HSE06 predicts that Cr$_\text{V}$ in TiVO$_{4}$ (space group Pca2$_{1}$) (x_Cr = 12.5%) has a net spin moment of the cell of 9 μB and a largest spin moment on one atom of 2.549 μB.

PBEsol gives Zn$_{4}$Se$_{2}$STe (space group I$\bar{4}$2m) a density of 5.292 g/cm³, a mean distance to the nearest neighbour of 2.394 Å, a lattice constant a of 5.670 Å, a lattice constant c of 11.31 Å, a mean distance from Se to its 4 nearest neighbours of 2.450 Å and a mean distance from S to its 4 nearest neighbours of 2.333 Å.

HSE06 gives the (110) surface of HgSnBi2 (space group Fm-3m) (13.5 Å film) (remark: doubtful: it includes the strain energy of another functional's geometry) a surface energy of 0.15 J/m2.

r2SCAN gives Zn$_{2}$SeTe (space group Cm) a lattice constant a of 15.45 Å, a lattice constant b of 4.164 Å and a lattice constant c of 9.917 Å.

vdW-DF3-opt2 gives Zr$_{3}$Ta$_{4}$C$_{7}$ (space group C2/m) a density of states within about 0.4 eV of the Fermi level of 0.277 states/eV per atom.

LDA predicts that the (11$\bar{2}$0) facet of YNiCuZn (space group R3m) (film thickness 8.3 Å) has a density of states within about 0.2 eV of the Fermi level of 0.604 states/eV per atom.

r2SCAN predicts that Sn$_\text{Bi}$ in a sheet of BiSb$_{3}$S$_{3}$Te$_{3}$ (1 of 4 replaced) (remark: doubtful: this method may have relaxed the cell to another structure than the given one) has an electron affinity of 5.14 eV.

SevenNet-l3i5 (machine-learned potential) gives the (100) facet of Fe$_{2}$CoPt (space group I$\bar{4}$m2) (film thickness 5.4 Å) a surface energy of 2.39 J/m2.

HSE06 predicts that Pd$_\text{Pt}$ in platinum monoboride (space group R$\bar{3}$m) (1 of 14 replaced) has a substitution energy of 0.27 eV.

CAM-B3LYP predicts that a neutral H vacancy in H2MnAsO5 (space group C2/c) (36-atom cell) (remark: not the ground state) has a calculated widest gap near the Fermi level of 6.224 eV, a calculated gap between filled and empty levels of 6.224 eV, a net spin moment of the cell of 15 μB and a largest spin moment on one atom of 3.450 μB.

r2SCAN predicts that the (101) facet of Ir$_{8}$Pt (space group I4/mmm) (film thickness 6.9 Å) has a work function of 5.24 eV.

SevenNet-l3i5 (machine-learned potential) gives La$_\text{Sr}$ in Ba$_{3}$SrPt (space group R$\bar{3}$m) (1 of 7 replaced) a substitution energy of 0.77 eV.

PBEsol gives the (100) surface of CaPd2PAs (space group I4mm) (4.2 Å film) a surface energy of 0.95 J/m2.

vdW-DF2 gives the (001) facet of LuBiO$_{4}$ (space group P2/c) (film thickness 5.4 Å) (remark: doubtful: it includes the strain energy of another functional's geometry) a surface energy of 0.91 J/m2.

LDA predicts that Zn$_\text{Al}$ (13-fold site) in Mn$_{3}$Al$_{9}$Si (space group P6$_{3}$/mmc) (1 of 18 replaced) (remark: doubtful: the moment doesn't fit the electron count, so bands are partly filled on this k-mesh) has a net spin moment of the cell of 4.026 μB and a largest spin moment on one atom of 0.931 μB.

r2SCAN gives neutral Y$_\text{Pd}$ (site 4 of 5) in Y$_{3}$TaPd$_{12}$ (space group P4/mmm) (32-atom supercell, elemental reference states) a formation energy of 1.52 eV.

HSEsol predicts that Co$_\text{Cu}$ in Rh$_{2}$Cu (space group P$\bar{3}$m1) (1 of 9 replaced) (remark: doubtful: the cells may be in different spin or electronic states, so their differences needn't come from the stated change) has a density of states within about 0.4 eV of the Fermi level of 0.651 states/eV per atom, a spin polarisation near the Fermi level of -37.96 % and a net spin moment of the cell of 23.44 μB.

r2SCAN gives the (0001) facet of Au$_{7}$In$_{6}$Sb$_{2}$ (space group P$\bar{3}$m1) (film thickness 18.7 Å) (remark: doubtful) a work function of 3.98 eV.

GW (G0W0@r2SCAN) gives hafnium germanate (space group C2/c) a calculated widest gap near the Fermi level of 6.587 eV and a calculated gap between filled and empty levels of 6.587 eV.

PET-OMat-S (machine-learned potential) predicts that the (001) facet of dinickel boride (space group Pnma) (film thickness 12.5 Å) has a surface energy of 2.23 J/m2.

HSE03 predicts that the (110) surface of Au8Ge (space group I4/mmm) (18.5 Å film) (remark: doubtful: it includes the strain energy of another functional's geometry) has a surface energy of 0.95 J/m2.

N12 gives Bi$_\text{Sn}$ (5-fold site) in SrRh$_{2}$Sn$_{2}$ (space group Cmme) (1 of 12 replaced) a density of states within about 0.4 eV of the Fermi level of 0.620 states/eV per atom.

PBEsol predicts that a (100)-oriented film of RuZn$_{3}$ (film thickness ~7 Å) has a lattice constant a of 3.723 Å, a lattice constant b of 15.31 Å, a mean distance to the nearest neighbour of 2.543 Å and a height between the outermost atoms of 5.974 Å.

HSE06 predicts that neutral v$_\text{Bi}$ in Sc$_{5}$Ni$_{2}$Bi (space group I4/mcm) (supercell of 32 atoms) has a density of states within about 0.4 eV of the Fermi level of 0.708 states/eV per atom.